Simulation summary

When the nearest metal to an H on metal at an O vacancy holding one H (charge -1; with two electrons trapped on metals) in amorphous phase of In-Ga-Zn-O with 4:2:3 cation stoichiometry is calculated with LAK ΔSCF on r2SCAN geometries (remark: not checked against measurements; a learned potential made the glass; most sites may ionize in a larger cell; some sites include a lasting rearrangement of the glass; most sites are probably less stable than at charge +1), the 1σ width of the In 3d core-level shift (CLS) distribution for the 6 sites where that species is In is 0.28 eV.
We ran HSE06 ΔSCF on r2SCAN geometries on the metal atom (of those within 4 Å) whose 1s level changes most at an O vacancy (charge +2) in amorphous In-Ga oxide (In:Ga = 1:5) (remark: not checked against measurements; a learned potential made the glass; some sites aren't minima in HSE06; most sites include a lasting rearrangement of the glass) and found that its 1σ width of the In 3d core-level shift (CLS) distribution for the 6 sites where that species is In is 0.22 eV.